ordered PtS₀.₄Se₀.₆Te (P3m1, trigonal), neutral selenium vacancy (V_Se) (site 2 of 3), 60-atom simulation cell by HSE06+D3(BJ) => density of states within about 0.4 eV of the Fermi level 0.239 states/eV per atom
CaRu₂As₂ (100) surface (I4/mmm, tetragonal), 8.3 Å slab by r2SCAN meta-GGA => surface energy 1.6 J/m²
CaCoNi₂Ga₄ (112̄0) surface (R3̄m, rhombohedral), 4.0 Å slab by r2SCAN meta-GGA => work function 4.2 eV
CoCuCrS₄ (P222, orthorhombic) by LDA+SOC => net magnetic moment 0.3 μB per atom
In₃BiTe₄ (I4/mmm, tetragonal), neutral bismuth vacancy (V_Bi), 32-atom simulation cell by r2SCAN meta-GGA => density of states within about 0.4 eV of the Fermi level 0.453 states/eV per atom
SrAuP (100) surface (I4₁md, tetragonal), 6.4 Å slab by MACE-MPA-0 (machine-learned potential) => surface energy 0.8 J/m²
pyrite-type palladium dinitride (Pa3̄, cubic), lutetium incorporated on the palladium sublattice (Lu_Pd), 1-in-8 replacement by SG4 (remark: doubtful) => substitution energy -2.9 eV
ordered Hf₀.₅Zr₀.₅S₃, free-standing 2D crystal by r2SCAN meta-GGA (remark: doubtful) => electron affinity 4.8 eV
YWO₄ (Cmmm, orthorhombic), neutral oxygen vacancy (V_O) (3-fold site), pure-element reservoirs, 24-atom supercell by DFT (PBEsol) => formation energy 5.9 eV
half-Heusler HoAuPb (110) surface, 4.8 Å slab by r2SCAN meta-GGA => surface energy 0.8 J/m²
ordered Cd₀.₅Zn₀.₅Se₀.₅Te₀.₅ (Pmn2₁, orthorhombic) by DFT-LDA => calculated widest gap near the Fermi level 0.259 eV, calculated gap between filled and empty levels 0.259 eV
YSbS₃ (010) surface (P2₁/m, monoclinic), 8.1 Å slab by DFT (PBEsol) => electron affinity 4.1 eV
MnFeGe (Pmmn, orthorhombic), aluminum incorporated on the iron sublattice (Al_Fe), 1-in-8 replacement by BEEF-vdW => density of states within about 0.4 eV of the Fermi level 0.606 states/eV per atom, spin polarisation near the Fermi level -39.31 %, net spin moment of the cell 36.81 μB, largest spin moment on one atom 2.962 μB
Cs₂Pt₃S₄ (Fmmm, orthorhombic), chlorine incorporated on the sulfur sublattice (Cl_S), 1-in-16 replacement by HSE06 hybrid DFT (remark: doubtful) => calculated widest gap near the Fermi level 0.987 eV
Ba₂ZrSnO₆ (I4/mmm, tetragonal), fluorine incorporated on the oxygen sublattice (F_O), 1-in-18 replacement by r2SCAN meta-GGA => calculated gap between filled and empty levels 0.000 eV
N2S3Cl2 (P21), sheet, 3 layers by r2SCAN+D3(BJ) => calculated band gap 1.2 eV